Simulation summary

Q: What does HSE06 give for the complex formed by a N antisite on the B site and Al at the B position in h-BN (at the measured lattice, charge -1, spin 1/2, about C1 symmetry, nucleus: N with 2 B at 1.41 to 1.42 Å and 1 Al at 1.80 Å, 3.6 Å from the atom with the most spin) (remark: this charge is never the stable one; a lower, rearranged state exists)?
A: The smallest-magnitude principal value of the ¹⁴N hyperfine tensor is 3.19 MHz, the nitrogen-14 hyperfine interaction tensor eigenvalue with the middle absolute value is 3.24 MHz, the largest-magnitude principal value of the ¹⁴N hyperfine tensor is 4.79 MHz and the part of the ¹⁴N hyperfine constant a_iso due to core-electron spin polarization is -0.30 MHz.

Q: What does HSE06 give for the complex formed by a N antisite on the O site and B at the Si position in sinoite (Si2N2O) (charge 0, spin 1, about C1 symmetry, nucleus: N with 1 B at 1.55 Å and 2 Si at 1.72 to 1.73 Å, 2.53 Å from the atom with the most spin)?
A: The smallest-magnitude principal value of the ¹⁴N hyperfine tensor is 0.50 MHz, the nitrogen-14 hyperfine interaction tensor eigenvalue with the middle absolute value is 0.64 MHz, the largest-magnitude principal value of the ¹⁴N hyperfine tensor is 5.93 MHz and the part of the ¹⁴N hyperfine constant a_iso due to core-electron spin polarization is -1.66 MHz.

Task: estimate the HSE06 result for the complex formed by S at the N position and Li at the Ga position in hexagonal GaN (charge 0, spin 1/2, about Cs symmetry, nucleus: N with 3 Ga at 1.94 to 1.97 Å and 1 Li at 2.23 Å, with the most spin).
Answer: smallest-magnitude principal value of the ¹⁴N hyperfine tensor -8.22 MHz, nitrogen-14 hyperfine interaction tensor eigenvalue with the middle absolute value -8.30 MHz, largest-magnitude principal value of the ¹⁴N hyperfine tensor 101 MHz and part of the ¹⁴N hyperfine constant a_iso due to core-electron spin polarization -37.0 MHz

Q: What does HSE06 give for the complex formed by Ga at the Al position and Ca at the Al position in wurtzite AlN (charge 0, spin 1/2, about C1 symmetry, nucleus: N with 2 Al at 1.90 to 1.93 Å, 1 Ga at 1.95 Å and 1 Ca at 2.22 Å, with the most spin)?
A: The smallest-magnitude principal value of the ¹⁴N hyperfine tensor is -10.7 MHz, the nitrogen-14 hyperfine interaction tensor eigenvalue with the middle absolute value is -11.2 MHz, the largest-magnitude principal value of the ¹⁴N hyperfine tensor is 97.4 MHz and the part of the ¹⁴N hyperfine constant a_iso due to core-electron spin polarization is -36.1 MHz.

Task: estimate the HSE06 result for the complex formed by O in an interstitial position and Mg at the Si position in β-Si3N4 (charge -1, spin 1/2, about Cs symmetry, nucleus: N with 2 Si at 1.64 to 1.65 Å and 1 Mg at 1.91 Å, 3.89 Å from the atom with the most spin).
Answer: smallest-magnitude principal value of the ¹⁴N hyperfine tensor 1.34 MHz, nitrogen-14 hyperfine interaction tensor eigenvalue with the middle absolute value 1.34 MHz, largest-magnitude principal value of the ¹⁴N hyperfine tensor 3.40 MHz and part of the ¹⁴N hyperfine constant a_iso due to core-electron spin polarization -0.55 MHz

Task: estimate the HSE06 result for the complex formed by N at the O position and In at the Sn position in rutile SnO2 (No. 136) (charge +3, spin 1/2, about C1 symmetry, nucleus: N with 2 O at 1.34 to 1.36 Å and 1 In at 2.29 Å, part of the defect and with the most spin).
Answer: smallest-magnitude principal value of the ¹⁴N hyperfine tensor 2.49 MHz, nitrogen-14 hyperfine interaction tensor eigenvalue with the middle absolute value 4.26 MHz, largest-magnitude principal value of the ¹⁴N hyperfine tensor 115 MHz and part of the ¹⁴N hyperfine constant a_iso due to core-electron spin polarization -36.5 MHz